r2SCAN+D3(BJ) predicts that MoWSe3Te (P-3m1, trigonal) has an enthalpy of formation of -0.53 eV atom⁻¹.